PBE predicts that ScGaO3(100) in No. 12 (12.7 Å film) has an E_surf of 0.51 J m-2.
MACE-MPA-0 (machine-learned potential) predicts that RhCo in No. 12 has a Voigt–Reuss–Hill shear modulus of 103.2 GPa, a Young's modulus (Voigt–Reuss–Hill average) of 268.0 GPa, a Poisson's ratio (Hill) of 0.299, a vL (polycrystal) of 5.845 km s⁻¹, a speed of sound (shear waves, polycrystal) of 3.129 km s⁻¹ and a θD from elastic constants of 445.3 K.
PBEsol predicts that Li3Cu2Cl5 in No. 12 has a mean nearest-neighbour (NN) distance of lithium for a coordination number of 6 of 2.593 Å.
WC gives L12 TaCo3 in No. 221 (remark: doubtful: the average over energy may be far from the value at the Fermi level itself, and can even change the other way) a density of states N(E) averaged over approximately EF ± 0.4 eV of 1.050 states/eV per atom.